Compound	Case	Method	Remark	Result
short-circuited Pt(111)/wurtzite Al<sub>0.67</sub>Sc<sub>0.33</sub>N(0001)/Pt(111) capacitor	8 cation planes thick, ordered alloy with zigzag chains of the rarer cation, fcc Pt strained to fit the film, abrupt single-domain model, with Mo in place of the metal of the electrode's first plane at its top interface, polarized away from the top interface	r2SCAN+rVV10	not checked against measurements; an electrode reconstructed	zero-field P<sub>z</sub> of the mid-film structure (layered hexagonal reference) 114.0 μC/cm2; electric displacement field at the center of the film 118.2 μC/cm2; out-of-plane strain ε<sub>zz</sub> in the middle of the film (vs. bulk at the same in-plane lattice constants) 1.0 %
MFM capacitor at V = 0 (film: Pca21 Hf<sub>0.5</sub>Zr<sub>0.5</sub>O<sub>2</sub> (001), both electrodes: TiN (111) with Ti termination)	8 cation planes thick, ordered alloy, rock-salt TiN strained to fit the film, abrupt single-domain model, polarization counted from cubic fluorite, with W in place of the metal of the electrode's first plane at its top interface, polarized away from the top interface	r2SCAN+rVV10	not checked against measurements; the film became distorted at an interface	out-of-plane zero-field polarization of the structure at the film center, relative to cubic fluorite 45.5 μC/cm2; electric displacement field at the center of the film 43.0 μC/cm2; out-of-plane strain ε<sub>zz</sub> in the middle of the film (vs. bulk at the same in-plane lattice constants) 0.3 %; mean out-of-plane polar shift between the cation and anion sublattices in the bulk 0.29 Å